DFT results

Q: What does DFT (PBE) give for TiNbO4 [I-4m2]?
A: The DOS near E_F (about ±0.2 eV) is 0.748 states/eV per atom.

Task: estimate the DFT (PBEsol) result for MnCoPI [P3m1].
Answer: DOS near E_F (about ±0.2 eV) 0.632 states/eV per atom, Fermi velocity averaged over the Fermi surface 2.910 10⁵ m/s, spin polarization P close to the Fermi level 14.07 % and highest spin moment of any atom 3.663 μ_B

Task: estimate the DFT (PBE) result for SrRuO3 [Pm-3m] (on the lattice of SrNbO3).
Answer: DOS near E_F (about ±0.2 eV) 0.316 states/eV per atom

Q: What does DFT (PBEsol) give for CuZnSTe [R3m]?
A: The DOS near E_F (about ±0.2 eV) is 0.382 states/eV per atom and the Fermi velocity averaged over the Fermi surface is 4.871 10⁵ m/s.